Simulation summary

Compound & System & Method & Remark & Mean cation–O bond length for 4-coordinate O on the lower-vacuum-level side [Å] & Average Bader charge of 4-fold cation-coordinated oxygen at the lower-vacuum-level surface [e] \\
\hline
a free-standing (111) film of 5 cation layers cut from monoclinic (P21/c) Hf0.5Zr0.5O2 & Hf and Zr in alternate planes, with 3 NH3 taken up on each face per 49 Å² cell & r²SCAN+rVV10 & not checked against measurements; sensitive to the arrangement of H & 2.20 & -1.35 \\